Calculated properties

* Ag (Im-3m, #229): CHGNet 0.3.0 (machine-learned potential) elastic tensor component C11 63.67 GPa, elastic tensor component C12 88.06 GPa, elastic tensor component C44 29.58 GPa
* TlScF₄ (P4/mmm, #123): LDA (remark: doubtful: the cell is unstable against strain in DFT) elastic tensor component C11 194.8 GPa, elastic tensor component C12 13.32 GPa, elastic tensor component C13 17.60 GPa, elastic tensor component C33 98.66 GPa, elastic tensor component C44 -44.72 GPa